Calculated properties

Crystal; Symmetry; Theory; Hole mass (harmonic mean over directions) [m_e]
Zr3GeO8; Pmmm; rSCAN; 1.048